Computed values

Within scalar-relativistic r²SCAN, a two-atom system of uncharged Br and Ba in free space (lowest-energy electronic solution found) is found to have a highest occupied orbital energy (0.3 Å apart) of -3.26 eV, a highest occupied orbital energy (0.35 Å apart) of -2.52 eV, a highest occupied orbital energy (0.4 Å apart) of -2.37 eV, a highest occupied orbital energy (0.45 Å apart) of -3.36 eV, a highest occupied orbital energy (0.5 Å apart) of -4.30 eV and a highest occupied orbital energy (0.6 Å apart) of -3.16 eV.

an adatom of Au on free-standing monolayer SnSe (puckered) was studied in rev-vdW-DF2 (remark: not checked against measurements), where its binding energy of the free neutral atom to the sheet (positive if bound) equals 1.67 eV.

aqueous-phase OH⁻-induced scission of the silicon–nitrogen bond in SiH$_{3}$-NHSiH$_{3}$ (a cluster representing hydrogen-rich nitride or polysilazane) (1 M etchant, 3 more waters treated explicitly, associative channel) was studied in DLPNO-CCSD(T)/CBS//B3LYP-D4 plus ωB97M-V/SMD solvation (remark: this method missed its lab check; the change with temperature is unreliable; ωB97M-V's Si-N barriers are far below those from measured etch rates), where its log10 of the Eyring rate per bond in s⁻¹ (80 °C, 1 mol/L of etchant) equals 4.2.

Within DD-r²SCAN, Mg$_{Ga}$ in GaN (ground-state configuration in each charge state) (remark: not checked against measurements) is found to have a transition level above valence band (0/-1) of 0.40 eV, a pressure coefficient of the transition level's height above the valence band (0/-1) of 1 meV/GPa and a pressure coefficient of the transition level's depth below the conduction band (0/-1) of 37 meV/GPa. In the lab, GaN (2H, P63mc) shows a defect level above the valence band of 140 meV (for Mg, 300 K, acceptor, shallowest reported).

H$_{i}$ in tetragonal rutile SnO$_{2}$ (+1 charge state, 1 × 10²⁰ defects per cm³, at 300 K within the relaxation time approximation, excluding scattering by free carriers) was studied in r²SCAN + T-matrix and Boltzmann transport (remark: this method missed its lab check on dopants that give free carriers; the defect's scattering is probably a little low), where its phonon frequency (below which 50% of the heat is carried) equals 2.8 THz and its phonon mean free path (below which 50% of the heat is carried) equals 80 nm.

Within DFT (LDA), the 4-formula-unit perovskite SrTiO$_{3}$ cell containing 2 N in place of O and 1 vacant O site (stress-free P1 cell, most stable ordering found, pseudocubic frame with a ≤ b ≤ c, single-domain state at 0 K, strain held fixed) (remark: the same calculation in r2SCAN+rVV10 missed its lab check; the cell is polar, so this may be a frozen ferroelectric's response; omits the quantum motion that keeps real SrTiO3 non-polar) is found to have a lowest principal static permittivity of 51.0, a middle principal static permittivity of 56.0 and a highest principal static permittivity of 65.0.

Within a collision-limit estimate on ωB97M(2)//PBE0-D3(BJ), the gas-phase reaction SeHI → SeH + I (remark: not checked against measurements; spin-orbit coupling is treated only roughly) is found to have a log10 of an upper bound on the high-pressure rate constant in s⁻¹ (200 °C) of -3.5, a log10 of an upper bound on the high-pressure rate constant in s⁻¹ (300 °C) of -0.2 and a log10 of an upper bound on the high-pressure rate constant in s⁻¹ (400 °C) of 2.0.

Within DFT (PBEsol), monoclinic (P21/c) ZrO2 (clamped to the polar phase's (001) plane at -1% biaxial strain, in its own lowest orientation) (remark: not checked against measurements) is found to have a shortest edge of the pseudocubic cell of 5.000 Å, a middle edge of the pseudocubic cell of 5.204 Å and a longest edge of the pseudocubic cell of 5.326 Å.

Within r²SCAN+rVV10, polar orthorhombic (Pca21) HfO2 with uncompensated vacancies on 3.12% of the O sites ((001) film at -2% biaxial strain, Hf32O62 cell) is found to have a density of 10.844 g/cm³ and an effective polar phonon frequency of 333 cm-1.

the gas-phase reaction SiCl(CH3)3 + SiF(OSiH3)3 → SiF(CH3)3 + SiCl(OSiH3)3 (second reactant: a molecular model of a fluoride; surface modeled: silica) was studied in r²SCAN-D4//ωB97X-D3(BJ) (remark: not checked against measurements), where its reaction enthalpy at 298 K equals 11.2 kJ/mol.

An O atom (bonded to 1 Ga and 2 Zn at 1.85 to 2.04 Å) in Ga-Zn-O in the amorphous phase (Ga:Zn at. ratio 1:1) (sample 2, generated by quenching, no defect introduced) was studied in DFT (r2SCAN) (remark: such values missed their lab check; a learned potential made the glass), where its quadrupole coupling C_Q of ¹⁷O equals 4.24 MHz and its field-gradient asymmetry η equals 0.88.

the gas-phase reaction Ru(C2H5)Cp(CO)2 → RuCp(CO)2 + C2H5 was studied in ωB97M-V//PBE0-D3(BJ) (remark: not checked against measurements), where its reaction enthalpy at 298 K equals 218.4 kJ/mol.

F_O in amorphous In-Ga-Zn-O (In:Ga:Zn = 2:2:1) (mean over 3 sites with 3 In around the replaced O) was studied in hybrid DFT (HSE06) (remark: a learned potential made the glass; not checked against measurements; some sites trap no further electrons; some of its traps are shallow in r2SCAN, and may ionise in a larger cell), where its transition level below conduction band (+1/-1) equals -0.61 eV.

The band of the bend of OH bonded to three Zn (the higher in wavenumber of 2 such; one mode per cell) at the reacting site after the step O-H* + SiMe3(NMe2) → O-SiMe3* + HNMe2 on OH-terminated wurtzite ZnO(0001) (5.6 bridging OH nm⁻²) (cell covering 1.1 square nanometres) was studied in r²SCAN+rVV10 (remark: such values missed their lab check in r2SCAN+rVV10; the slab has an unscreened polarization field; the product may have lower forms), where its harmonic wavenumber equals 621 cm-1 and its harmonic wavenumber with D in place of H equals 458 cm-1.

Within r²SCAN-D4//PBE0-D3(BJ), the gas-phase reaction Co(MeCp)(C4H6) → Co(MeCp) + butadiene (C4H6: butadiene) (remark: not checked against measurements) is found to have a bond dissociation enthalpy at 298 K of 316.1 kJ/mol.

Within ωB97M-V//ωB97X-D3(BJ), the gas-phase dissociative ionization e⁻ + MoCl4(NCMe) → MoCl4 + MeCN⁺ + 2 e⁻ (NCMe: acetonitrile) (remark: not checked against measurements) is found to have a thermochemical threshold energy at 0 K of 12.68 eV.